Calculations on HfZr2Ge2 [P3m1] with MS1 (remark: doubtful: it includes the strain energy of another functional's geometry) yield an E_f of -0.3 eV/atom.

With HSE06, we obtain for NbRu5NiAl5 [I-4m2] a K_0 of 224 GPa.

Calculations on ZrNbSe4 [P2/m] (-1.5% [001] uniaxial strain) with v2-sregTM yield a density of states within about 0.2 eV of the Fermi energy of 0.440 states/eV per atom.

With LDA, we obtain for Ti3Ru3Si2Ge [P-6] a density of states within about 0.2 eV of the Fermi energy of 0.681 states/eV per atom.

In the lab, HgS (P3121) shows a band gap of 2.1 eV (red form). With HSE06+D3, we obtain for mercuric sulfide [Pnma] a computed band gap of 2.7 eV.

With vdW-DF-C09, we obtain for LiNbIrAl [F-43m] a Voigt–Reuss–Hill shear modulus of 99.88 GPa, a Young's modulus E in the Hill approximation of 253.5 GPa, a single-crystal elastic constant C11 of 265.2 GPa, a single-crystal elastic constant C12 of 141.7 GPa, a single-crystal elastic constant C44 of 137.8 GPa and a Hill-averaged Poisson ratio of 0.269.

Calculations on Na3SiH7 [P4/mbm] with PET-MAD-S 1.6 (machine-learned potential) yield a single-crystal elastic constant C44 of 14.18 GPa, a Hill-averaged Poisson ratio of 0.286, a polycrystalline longitudinal sound velocity of 5.480 km s⁻¹, a speed of sound (shear waves, polycrystal) of 3.000 km s⁻¹ and a Debye temperature from elastic constants of 455.9 K.

Calculations on Cu7Pb [Fm-3m] with PET-OMAD-S (machine-learned potential) yield a Voigt–Reuss–Hill shear modulus of 40.02 GPa, a Young's modulus E in the Hill approximation of 108.8 GPa, a single-crystal elastic constant C11 of 154.7 GPa, a single-crystal elastic constant C12 of 116.9 GPa, a single-crystal elastic constant C44 of 65.79 GPa and a Hill-averaged Poisson ratio of 0.360.

With PBEsol+SOC, we obtain for NbNi3 [P6_3/mmc] a density of states within about 0.2 eV of the Fermi energy of 0.569 states/eV per atom.

Calculations on SnGe2SiO8 [Cmmm] with rigid-ion Morse (force field) yield a K_0 of 265 GPa.

With MS-B86bl, we obtain for Mo3VS8 [P-6m2] a density of states within about 0.4 eV of the Fermi energy of 0.101 states/eV per atom, a spin polarisation of the electronic states near the Fermi level of -46.47 % and a largest single-site spin moment (m_max) of 0.965 μ_B.

With r2SCAN, we obtain for MgPb3Se4 [P-43m] a hole effective mass (harmonic mean over directions) of 0.529 m₀.